Computed values

Compound	Symmetry	Case	experiment	Method	Result
BaFe2Si2O8	P31m, #157	-	-	r2SCAN+U	magnetic moment per atom 0.0 μ_B/atom
PaTaO5	C2/c, #15	metal: Li	-	r2SCAN+rVV10	reductive stability limit versus lithium metal 2.14 V; theoretical Li capacity of the first reduction plateau 19 mAh/g
MgCrN2	P63/mmc, #194	spin-paired calculation	-	r²SCAN	mass per unit volume 5.07 g/cm3; cohesive energy (E_coh) 4.50 eV per atom
BaSiB2O6	P21/c, #14	-	-	r²SCAN	mass per unit volume 4.14 g/cm3; cohesive energy (E_coh) 6.49 eV per atom
Yb3Si5	P-62m	-	-	r²SCAN	mass per unit volume 6.93 g/cm3; ΔE vs. competing phases 8 meV atom⁻¹; cohesive energy (E_coh) 4.27 eV per atom; density of states at the Fermi level 0.86 per eV per atom
LiLaTe2	P3m1, #156	-	-	r²SCAN	mass per unit volume 4.75 g/cm3; ΔE vs. competing phases 32 meV atom⁻¹; cohesive energy (E_coh) 4.11 eV per atom
Cs2SiP2	Ibam, #72	-	-	GGA-PBE	mass per unit volume 3.44 g/cm3; ΔE vs. competing phases -126 meV atom⁻¹; cohesive energy (E_coh) 3.10 eV per atom
a-type potassium copper trifluoride	I4/mcm, #140	-	-	GGA-PBE	mass per unit volume 3.73 g/cm3; ΔE vs. competing phases -34 meV atom⁻¹; cohesive energy (E_coh) 3.67 eV per atom
HfSiO4	I41/amd	-	HfSiO4 (amorphous): band gap = 6.0 eV	r2SCAN0	calculated energy band gap 8.5 eV
Cs2P2S6	Immm, #71	-	-	r2SCAN+rVV10	mass per unit volume 2.94 g/cm3; ΔE vs. competing phases -66 meV atom⁻¹; cohesive energy (E_coh) 3.56 eV per atom
KMnO2	C2/m, #12	-	-	r2SCAN+U+rVV10	mass per unit volume 3.99 g/cm3
thortveitite-type dicalcium diarsenate	C2/m, #12	-	-	r²SCAN	enthalpy of formation -2.3 eV per atom